{"compound": "LiSc₂CSn", "space_group": "P4/mmm", "method": "PET-OMAD-S (machine-learned potential)", "lowest Γ-point phonon frequency excluding acoustic modes (imaginary reported as negative) [cm-1]": 135.4}
{"compound": "ZrTaGaC", "space_group": "P-3m1", "method": "PET-MAD-S 1.6 (machine-learned potential)", "volume [Å3/atom]": 15.5}
{"compound": "CoNiPt₂", "space_group": "Pmmm", "system": "ordered Pmmm structure with 17% unlike-atom pairs", "method": "PBEsol", "volume [Å3/atom]": 12.9}
{"compound": "K₃Ca₂F₇", "space_group": "I4/mmm", "method": "evGW@r2SCAN", "computed lowest direct bandgap [eV]": 11.15, "median photon energy of the optical transitions [eV]": 22.27}